the Σ3 (112)[1-10] symmetric tilt grain boundary in rock-salt TiC; r2SCAN; nearest-neighbor C-C distance (shortest): 1.44 Å; shortest C-Ti contact: 2.01 Å; nearest-neighbor Ti-Ti distance (shortest): 2.85 Å
C [#227], under a constant hydrostatic pressure of 4 GPa, in tension along [111], other stresses relaxed, stress and strain counted from the hydrostatic state; r2SCAN; shortest interatomic distance d(C–C) at the highest stress for pairs that were neighbours before straining: 1.53 Å; max. C-C interatomic distance at max. stress (zero-strain neighbor list): 1.78 Å
Σ17 (410)[001] symmetric tilt grain boundary in rock-salt TaC; r2SCAN; nearest-neighbor C-C distance (shortest): 3.03 Å; shortest C-Ta contact: 2.06 Å; nearest-neighbor Ta-Ta distance (shortest): 3.01 Å
gaseous dmp⁺, singlet, rearranged, cation of: 3-dimethylaminopropyl radical; ωB97X-D3(BJ); shortest C-C distance: 1.528 Å; closest C-H distance: 1.094 Å; closest C-N distance: 1.271 Å
(41-52) twin boundary in WC-type WC; r2SCAN; nearest-neighbor C-C distance (shortest): 1.48 Å; shortest C-W contact: 2.06 Å; nearest-neighbor W-W distance (shortest): 2.57 Å